Task: estimate the PBE result for the (100) surface of W2FeB2 (Immm) (9.5 Å film) (remark: doubtful).
Answer: density of states within about 0.2 eV of the Fermi level 0.718 states/eV per atom, spin polarisation near the Fermi level -20.76 % and largest spin moment on one atom 2.354 μB

Q: What does RPBE give for a (100)-oriented ZrGa2-type TiAl2 surface (7.9 Å slab)?
A: The density of states within about 0.2 eV of the Fermi level is 0.769 states/eV per atom.

Task: estimate the r2SCAN result for the (001) surface of MgAg2 (Cmcm) (11.9 Å film).
Answer: density of states within about 0.2 eV of the Fermi level 0.326 states/eV per atom

Q: What does PBEsol give for the (100) surface of TiCrSi2 (Imm2) (8.9 Å film) (remark: doubtful)?
A: The density of states within about 0.2 eV of the Fermi level is 0.691 states/eV per atom.